First-principles data

SevenNet-l3i5 (machine-learned potential) predicts that NaKH2O2 (Pm) has an E_form of -1.29 eV/atom.
SevenNet-l3i5 (machine-learned potential) predicts that trigermanium tetranitride (Ge3N4) (I-43d) has an E_form of -0.04 eV/atom. Experimentally, Ge3N4 (phase not stated) has a formation enthalpy of -65.3 kJ/mol (298 K).
PBE+D3(BJ) gives ordered WS1.25Se0.75 (Pm) (Pm ordering, 25% unlike pairs) an E_form of -0.79 eV/atom.
PET-MAD-S 1.6 (machine-learned potential) predicts that MgHg4Se2Te3 (I-4m2) has an E_form of -0.46 eV/atom.
r²SCAN gives geikielite (MgTiO3) (R-3) an E_form of -3.29 eV/atom. In the lab, MgTiO3 (R-3) shows a formation enthalpy of -1576.2 kJ/mol.
GGA-PBEsol predicts that SnTeO4 (Cmmm) has an E_form of -1.31 eV/atom.
PBE+D2 gives chalcopyrite copper aluminum selenide (remark: doubtful: it includes the strain energy of another functional's geometry) an E_form of -0.60 eV/atom.
GGA-PBEsol predicts that AuAg3 (R-3m) (remark: doubtful: it includes the strain energy of another functional's geometry) has an E_form of 0.00 eV/atom.
PET-OMat-S (machine-learned potential) gives Fe4Ni (C2/m) an E_form of 0.06 eV/atom.
PET-OMat-S (machine-learned potential) gives La2CdGe (Amm2) an E_form of -0.55 eV/atom.
DFT-LDA gives Ta6C5 (C2/m) (remark: doubtful: it includes the strain energy of another functional's geometry) an E_form of -0.71 eV/atom.
GGA-PBE gives LuScSi2O7 (C2) an E_form of -3.23 eV/atom.